Computed values

HISS gives the (10-10) surface of Sc3Ir2In3 (P-62m) (19.2 Å film) a vacuum work function of 3.57 eV.
hybrid DFT (HSE06) gives the (100) surface of Mg4PdAl (I422, No. 97) (10.1 Å slab) a vacuum work function of 3.57 eV.
r2SCAN+SOC gives the (100) surface of ScPtIn2 (I4/mmm) (11.2 Å film) a vacuum work function of 4.05 eV.
r2SCAN+SOC gives the (100) surface of AgCuZn2 (I-4m2, No. 119) (7.4 Å slab) a vacuum work function of 4.27 eV.
hybrid DFT (HSE06) predicts that the (10-11) surface of MgNi6Ge6 (P6/mmm, No. 191) (3.8 Å slab) has a vacuum work function of 4.63 eV.
hybrid DFT (HSE06) predicts that the (110) surface of La5Ga2 (Ibam) (14.0 Å film) has a vacuum work function of 2.92 eV.
WC gives the (110) surface of Y2ScZn (P4mm, No. 99) (9.7 Å slab) a vacuum work function of 2.38 eV.
MS0 gives the (110) surface of Rh5Pt (P4/mmm, No. 123) (5.7 Å slab) a vacuum work function of 5.12 eV.